DFT results

- MgWRh6 (P4/mmm), neutral C interstitial, 32-atom cell: HISS density of states within about 0.4 eV of the Fermi level 0.412 states/eV per atom
- tetragonal lanthanum iridium copper phosphide (La2Ir3CuP4) (P-4m2), neutral vacancy on the lanthanum sublattice (VLa), supercell of 30 atoms: HSE density of states within about 0.4 eV of the Fermi level 0.357 states/eV per atom
- tetragonal intermetallic Mg3IrAu2 (P4/mmm), (101) facet, 15.0 Å thick film: HSE work function 4.02 eV
- Ti6TaIn5 (Cmmm), (010) surface, 13.1 Å film: HSE density of states within about 0.2 eV of the Fermi level 0.808 states/eV per atom